DFT results

## InGaZnO4 in a low-density amorphous state at 5.24 g/cm³, O atom (bonded to 2 In and 2 Zn at 1.89 to 2.19 Å), no defects, quench #8
LAK on r2SCAN geometries results
remark: such values missed their lab check; a learned potential made the glass; the sign means little, as η is near 1
C_Q(¹⁷O): 1.60 MHz